Calculated properties

[MS-B86bl] Au₃Pd₄ [I4/mmm]: density of states within about 0.2 eV of the Fermi level = 1.018 states/eV per atom
[DFT (PBEsol)] EuAu [Cmcm], +1.6% biaxial strain in the (001) plane: lattice constant a = 4.085 Å, lattice constant b = 11.28 Å, lattice constant c = 4.516 Å, density = 11.14 g/cm³, mean distance to the nearest neighbour = 3.011 Å, shortest distance from Au to its first shell of neighbours = 2.907 Å
[DFT (PBEsol)] CuCNS [P6₃mc], -2.4% uniaxial strain along [1-100]: hole mass (harmonic mean over directions) = 0.772 m_e, energy relative to the unstrained cell = 1.199 meV/atom, uniaxial stress, positive in tension = -0.887 GPa
[DFT-LDA] Ru2FeAl [Fm-3m], spins up-up-down-down: net magnetic moment = 0.00 μB/atom